Computed values

La$_{15}$GdO$_{24}$ [C2, monoclinic], (0 0 1) surface, La$_3$GdO$_6$-terminated, with LaO$_2$ beneath, from the bulk band edges
functional: HSE06
EA: 0.2 eV

ZB InP, complex of Be on the In site and N on the P site (BeIn–NP)
functional: r2SCAN
(+2/−1) charge transition level above the VBM: -0.17 eV

Ag2MgSiTe4 [I-42m], Mg_Ag defect
functional: HSE06
(+1/0) charge transition level above the VBM: 1.40 eV
donor ionization energy (+1/0): 0.03 eV

half-Heusler TiPtSn, (1 1 0) surface, TiPtSn-terminated, with TiPtSn beneath, from the bulk band edges
functional: r2SCAN
EA: 3.8 eV

Cs6GaSb3 [P21/m], (100) surface, ending in Cs over Cs and Cs
functional: r2SCAN+rVV10
perpendicular relaxation of the outermost cesium atoms away from the slab's central plane: -0.23 Å

Ni0.083Cu0.917Nb2O6 [Pbcn], random alloy
functional: r2SCAN+U
avg. NN spacing (Ni–O): 2.08 Å
avg. NN spacing (Cu–O): 2.10 Å

BaCrC [P4/nmm, tetragonal]
functional: r2SCAN+rVV10
nearest-neighbour bond length d(Cr–C): 2.02 Å
nearest-neighbour bond length d(Ba–C): 3.31 Å

NbI4 [Cmc21], I vacancy, site 8b at 0.24 0.24 0.84, in equilibrium with the phases into which the crystal would decompose
functional: r2SCAN+rVV10 with HSE06 band edges
defect formation enthalpy with the Fermi energy at midgap: 0.73 eV